Computed values

| Compound | Space group | Case | Theory | Remark | Result |
|---|---|---|---|---|---|
| benzaldehyde adsorbed on amorphous Al2O3 with 7.2 OH per nm² | - | adsorbed without dissociation, 0.90/nm² | RPBE-D3//r2SCAN+rVV10 | not checked against measurements; one small patch, and a learned potential made the glass; the surface is metastable, as it has a lower form | energy of adsorption, negative when adsorption is favorable -1.04 eV |
| adlayer of atomic Al on Al-terminated θ-CuAl2(001) | - | lateral cell area: 1.46 nm² | rev-vdW-DF2 | - | work function of the adsorbate-covered surface at 14.4 per nm² 4.34 eV; average Bader charge per adsorbate at a coverage of 14.4 nm⁻² 0.10 e; work function of the adsorbate-covered surface at 15.1 per nm² 4.32 eV; average Bader charge per adsorbate at a coverage of 15.1 nm⁻² 0.09 e; work function of the adsorbate-covered surface at 15.7 per nm² 4.33 eV; average Bader charge per adsorbate at a coverage of 15.7 nm⁻² 0.08 e |
| gas-phase ion-pair formation e⁻ + Co(CO)2(NO)(CNMe) → Co(CO)2(CNMe)⁺ + NO⁻ + e⁻ | - | CNMe: methyl isocyanide | PBE0-D3(BJ)//ωB97X-D3(BJ) | not checked against measurements | reaction threshold energy from thermochemistry at 0 K 7.81 eV |
| amidine formation on Ru(10-15) via Me-amd(ad) + HCOOH(ad) → HMe-amd(ad) + HCOO(ad) | - | HMe-amd: N,N'-dimethylacetamidine, Me-amd: N,N'-dimethylacetamidinate | rev-vdW-DF2 | this method missed its lab check | transition-state energy relative to the separately adsorbed reactants 0.68 eV |
| a Si dangling bond (backed by three O) with added NH2 near the interface of SiO2 on Si(001) | - | 3.1 Å into the amorphous SiO2 from interface 1 | r2SCAN | one site in one model; the site was built around H, so may be tight; a lower structure may be missing; not checked against measurements | E_bind (>0 = bound) relative to free NH2•, charge 0 before and after 5.25 eV; binding energy (positive if bound) relative to a free NH2 radical (Fermi level at the VBM of Si) 5.25 eV; binding energy (positive if bound) relative to a free NH2 radical (Fermi level at mid-gap of Si) 5.25 eV; binding energy (positive if bound) relative to a free NH2 radical (Fermi level at the CBM of Si) 5.25 eV |
| gas-phase dissociative ionization e⁻ + ZnMe(NiPr2) → Zn(NiPr2)⁺ + CH3 + 2 e⁻ | - | - | PBE0-D3(BJ)//ωB97X-D3(BJ) | not checked against measurements; a ground state's spin is unsure | reaction threshold energy from thermochemistry at 0 K 9.99 eV |
| Rh (rhodium) | Fm-3m | ledge along [011] on the (100)-oriented surface, one atomic layer in height, derived from (11 -1 1) without reconstruction, steps separated by terraces of width 14.7 Å | LDA on rescaled PBEsol geometries | the same calculation in r2SCAN+rVV10 missed its lab check | E_step per period along the step 246 meV; step formation energy β per unit length 92.5 meV/Å |
| gaseous Me2S | - | name: dimethyl sulfide | ωB97X-D3(BJ) | - | Hirshfeld charge on each CH3 group 0.02 e; Hirshfeld charge on S -0.04 e |
| wurtzite-type AlN | - | (0001) film, equibiaxial in-plane strain 0%, uniformly polarized single domain | r2SCAN+rVV10 | not checked against measurements | stiffness coefficient C11 409 GPa; stiffness coefficient C12 140 GPa; stiffness coefficient C13 107 GPa; stiffness coefficient C33 384 GPa; stiffness coefficient C44 123 GPa |
| Si(100)-(2×1)-H with singly H-terminated dimer atoms | - | reaction Si-H* + BCl3 → Si-BCl2* + HCl (ligand exchange on a hydrogen-ended surface), lateral cell area of 1.18 nm² | transition-state theory on r2SCAN+rVV10 | not checked against measurements | log10 k (s⁻¹) for barrier crossing from the adsorbed state, 300 °C 0.0; log10 k (s⁻¹) for barrier crossing from the adsorbed state, 400 °C 1.8 |
| rock-salt tin arsenide | - | - | PBEsol + Boltzmann transport with electron-phonon scattering | the same calculation in r2SCAN missed its lab check on Hall coefficients for a constant mean free path; the phonons aren't converged | weak-field ordinary Hall coefficient at 295 K -1.87 ×10⁻¹⁰ m³/C; phonon-limited Hall mobility μ_H at 295 K 25 cm² V⁻¹ s⁻¹ |
| gas-phase dissociative electron attachment e⁻ + TaEtCl2 → TaEtCl + Cl⁻ | - | - | B2GP-PLYP-D3(BJ)//ωB97X-D3(BJ) | not checked against measurements; a ground state's spin is unsure | reaction threshold energy from thermochemistry at 0 K 1.25 eV |
| free-standing Hf0.5Zr0.5O2 slab (parent phase: tetragonal P42/nmc, orientation: (101), cation layers: 3) | - | indexing cell: 3.6 × 3.6 × 5.2 Å, cation order: alternating Hf/Zr planes, adsorbates: none | one-shot HSE06 on r2SCAN+rVV10 orbitals and geometries | not checked against measurements; it may have no barrier to the lower form; only metastable; the k-mesh can miss a band edge | depth of the valence band maximum below the higher of the two surface vacuum levels 7.91 eV; lower of the two faces' vacuum levels minus the valence band edge energy 7.87 eV; electron affinity (EA) at the higher-vacuum-level face 2.25 eV; E_EA on the low-vacuum-level side of the slab 2.20 eV; computed band gap (counting any surface states) 5.66 eV |
| cyclo[CH(O)CHCH2CH2CHCH] adsorbed on Ir(111) | - | - | RPBE//rev-vdW-DF2 | the same calculation in rev-vdW-DF2 missed its lab check | formation energy relative to H2O(g), CH4(g) and H2(g) 7.80 eV |
| clean (110) facet of W | - | Mo(CO)6 adsorbed on a full inhibitor layer of butyl(dimethylamino)dimethylsilane (bound by SiMe2(nBu)(NMe2) → SiC8H20N* + ½ H2; 2.0 per nm²), less one molecule per cell,, 1.48 nm² periodic slab, gas held at 10 Pa | transition-state theory on rev-vdW-DF2//r2SCAN+rVV10 | not checked against measurements; its electronic state is in doubt; with estimated vibrations | log10 of the equilibrium site occupancy (fraction of sites) by the intact molecule at 250 °C, neglecting reactions -8.6 |
| gas-phase dissociation GaMePh⁺ → GaPh⁺ + CH3 | - | - | ωB97M-V//ωB97X-D3(BJ) | not checked against measurements | dissociation energy (T = 0 K) 3.22 eV |
| a vacancy of Zr in amorphous Zr61Ni39 | - | mean over sites | r2SCAN | not checked against measurements; a learned potential made the glass; only 2 sites gave a value; sites were chosen for an easy hop of the host's atom | vacancy migration barrier via a neighboring Zr atom 0.37 eV |
| non-crystalline Si3N4 with 4.3 surface NH2 and 4.3 surface NH per square nanometer | - | reaction Ru(chd)(CO)3 → Ru(chd)(CO)2* + CO (Ru(chd)(CO)3 = tricarbonyl(1,3-cyclohexadiene)ruthenium) at a full inhibitor layer of acetylacetone (enol) (bound by Hacac + NH2* → C5H7O2* + NH3; 3.4 per nm²), less one molecule per cell,, 1.16 nm² periodic slab, gas held at 10 Pa | transition-state theory on optB88-vdW//r2SCAN+rVV10 | not checked against measurements; a lower path may exist; from a constrained structure, not a true saddle; its edge-sharing tetrahedra may be unusually reactive; one patch of a glass that a learned potential made; the slab has a lower form; with estimated vibrations | log10 of the surface reaction rate constant relative to the adsorbed state, k in s⁻¹, T = 250 °C -8.5 |
| Cu | Fm-3m | free-standing 3.93 nm thick (100) film, 22 atomic layers, 300 K, current along [011] | r2SCAN | not checked against measurements | width-normalized ballistic conductance 59.6 G₀/nm; ballistic conductance per unit cross-sectional area 1.17 ×10¹⁵ S/m²; (G_bal/A)/(G_bal/A)_bulk 0.999; conductivity ratio σ/σ_bulk assuming equal, constant relaxation times 0.961 |
| hydrolytic cleavage of the silicon–oxygen bond of the SiO2 model compound Si(OH)3-OSiH3 by H3O⁺ in aqueous acid | - | 1 further explicit water, etchant at 1 mol/L, associative path | LC-ωPBE-D3(BJ)/SMD//B3LYP-D4 | this method missed its lab check; with so few waters the separated reactants lie too high, so the etchant seems too reactive | Gibbs free energy barrier at 25 °C (largest rise from the reactants or any preceding minimum) 78.2 kJ/mol; log10 of the Eyring rate constant per bond (s⁻¹) at 25 °C and 1 M etchant -0.9 |
| polar orthorhombic (Pca21) Hf0.5Zr0.5O2 with Y on 6.25% of the cation sites and compensating vacancies on 1.56% of the O sites | - | film orientation (111), biaxial strain +2%, one Hf15Zr15Y2O63 SQS, switching path: uniform, via tetragonal | r2SCAN | the same calculation in r2SCAN+rVV10 missed its lab check; real films switch at far lower fields | forward-switching intrinsic E_c, from the steepest gradient of the energy–polarization path 6.7 MV/cm; homogeneous-switching coercive field from the path's steepest slope, backward 5.7 MV/cm |
| a-HfO2 with a surface OH coverage of 6.7 per nm² | - | reaction [C4H4N]* + HfCp(NMe2)3 → NMe2* + [C4H4N]Hf(C5H5)(NMe2)2 (HfCp(NMe2)3 = (cyclopentadienyl)tris(dimethylamido)hafnium) at a full inhibitor layer of pyrrole (bound by pyrrole + OH* → C4H4N* + H2O; 3.3 per nm²), less one molecule per cell,, slab cell with a surface area of 1.19 nm² | rev-vdW-DF2//r2SCAN+rVV10 | not checked against measurements; from a constrained structure, not a true saddle; one patch of a glass that a learned potential made | transition-state energy relative to the separated reactants 0.08 eV; activation energy from the adsorbed state 1.31 eV |
| α-cristobalite SiO2(101) with 4.9 single Si-OH groups per nm² | - | reaction O-Hf(NEt2)3* + H2O + H2O → O-Hf(NEt2)2(OH)* + HNEt2 + H2O (co-reactant's ligand exchange; following O-H* + Hf(NEt2)4 → O-Hf(NEt2)3* + HNEt2; the grafted Hf is bonded to one O and one OH of the surface), lateral cell area of 1.63 nm² | HSE06-D3(BJ)//r2SCAN+rVV10 | not checked against measurements | pre-reaction co-adsorption energy of both molecules, negative for binding -1.13 eV; reaction energy at the most stable site found, from separated reactants to separated products -0.56 eV |
| ZrO2:In,Nb (3.12 and 3.12 cat%, respectively) in the monoclinic P21/c phase | - | fully relaxed Zr30InNbO64 supercell, one special quasi-random structure | r2SCAN+rVV10 | not checked against measurements | K_VRH 166 GPa; polycrystalline shear modulus in the Hill approximation 92 GPa |